Calculated properties

crystal, symmetry, theory, spectral position of the reflectivity minimum [nm], reflectance at the dip minimum [%]
Zn₄Ag₃Sc₂, #164, DFT-r2SCAN, 410, 38